compound	space group	system	theory	remark	result
cubic KTlSiF6	F-43m, cubic	-	DFT-HSE06	-	calculated band gap 7.07 eV
PbCdF4	P4/mmm	-	DFT-r2SCAN	-	density 7.30 g/cm³; energy above competing phases 21 meV/atom; cohesive energy 3.74 eV/atom
orthorhombic Sr2PN3	Cmcm, orthorhombic	-	DFT-r2SCAN	-	net moment 0.00 μB/atom
Zn in Al18Ga18N36	-	-	VASP (HSE06 on PBE+U geometries)	-	log10 of the hole capture coefficient -5.59 cm³/s; radiative electron capture coefficient 0.593 10⁻¹³ cm³/s
CaSO4	I-42m	-	r2SCAN, for its lowest face	-	surface energy 0.35 J/m²; ionisation energy of the face 7.52 eV
orthorhombic InSbO4	Cmmm, orthorhombic	(100) facet	band alignment in G0W0 (on r2SCAN's bands)	-	ionisation energy by G0W0 9.10 eV; electron affinity by G0W0 at the most stable face 6.10 eV
cubic Th8S7	Fm-3m, cubic	(100) facet	DFT-PBE	-	surface energy 0.86 J/m2
LaNdThAl6	P-3m1	-	DFT-r2SCAN	4f moments left out	net moment 0.00 μB/atom
BaTh2RhIr2	Cmcm	-	DFT-PBE	-	density 11.73 g/cm³; cohesive energy 6.54 eV/atom; states at Fermi level 0.47 per eV per atom
HgAl2Te4	I-4	-	vdW-DF3-opt2	-	net moment 0.00 μB/atom
cubic TlSe	Fm-3m, cubic	(311) facet	DFT-PBE	-	surface energy 0.18 J/m2
rhombohedral CoNi4Ga5	R-3m, rhombohedral	-	DFT-r2SCAN	-	energy of formation -0.32 eV/atom